When MnAsSe₃ in C2/m is calculated with r2SCAN+rVV10, the bulk elastic modulus is 29 GPa.

We ran r2SCAN+U on TiV3O9 in C2/m and found that its bulk elastic modulus is 136 GPa.

When Ca₃SnSe₄ in Pm3̄m is calculated with r2SCAN+rVV10, the bulk elastic modulus is 55 GPa.

We ran DFT (r2SCAN) on CuMg2InSe4 in Cm and found that its bulk elastic modulus is 53 GPa.

When Hg4CdSe5 in I-4m2 is calculated with DFT-PBEsol, the bulk elastic modulus is 51 GPa.

When Mo₃Re₂C in P4₁32 is calculated with DFT (r2SCAN), the bulk elastic modulus is 327 GPa.

When CdBeS₂ in Pna2₁ is calculated with r2SCAN+rVV10, the bulk elastic modulus is 79 GPa.

When AgCd₂GaS₄ in I4̄2m is calculated with r2SCAN+rVV10, the bulk elastic modulus is 67 GPa.

When chalcopyrite MgGeAs₂ is calculated with DFT-PBEsol, the bulk elastic modulus is 57 GPa.

When Zn2GeSe4 in I-42m is calculated with r2SCAN+rVV10, the bulk elastic modulus is 44 GPa.

When SrCa₂Ag in Cmcm is calculated with DFT (r2SCAN), the bulk elastic modulus is 21 GPa.

We ran r2SCAN+rVV10 on Ag₂HgSnSe₂S₂ in C2 and found that its bulk elastic modulus is 42 GPa.

We ran DFT-PBEsol on Y₅Hf₃N₈ in R3̄m and found that its bulk elastic modulus is 212 GPa.

We ran r2SCAN+rVV10 on triclinic BiTaO₄ and found that its bulk elastic modulus is 115 GPa.

We ran DFT (r2SCAN) on Cu₂ZrSe₃ in C2/m and found that its bulk elastic modulus is 52 GPa.

We ran r2SCAN+rVV10 on TiZn₄ in Imma and found that its bulk elastic modulus is 112 GPa.